DFT results

HSE06 hybrid DFT run on GeO4Zr (I-4m2) finished: elastic tensor component C33 = 281.2 GPa, elastic tensor component C44 = 47.19 GPa, VRH Poisson's ratio = 0.357, polycrystalline longitudinal sound velocity = 7.343 km/s, aggregate shear-wave velocity V_S = 3.466 km/s, elastic-constant Debye temperature T_D = 502.9 K
r2SCAN+rVV10 run on Sr2CdZnO2S2 (P3m1), on the lattice of Ba2CdZnO2S2 finished: elastic tensor component C33 = 63.87 GPa, elastic tensor component C44 = 21.35 GPa, VRH Poisson's ratio = 0.246, polycrystalline longitudinal sound velocity = 4.108 km/s, aggregate shear-wave velocity V_S = 2.383 km/s, elastic-constant Debye temperature T_D = 279.4 K
GGA-PBEsol run on Al4BP5 (I-4m2), lattice parameters set to Ga4BP5 values finished: elastic tensor component C33 = 170.8 GPa, elastic tensor component C44 = 64.08 GPa, VRH Poisson's ratio = 0.286, polycrystalline longitudinal sound velocity = 8.321 km/s, aggregate shear-wave velocity V_S = 4.554 km/s, elastic-constant Debye temperature T_D = 574.8 K
GGA-PBEsol run on AlGa4Ir (I4/mcm) finished: elastic tensor component C33 = 237.2 GPa, elastic tensor component C44 = 15.89 GPa, VRH Poisson's ratio = 0.363, polycrystalline longitudinal sound velocity = 4.293 km/s, aggregate shear-wave velocity V_S = 1.992 km/s, elastic-constant Debye temperature T_D = 262.9 K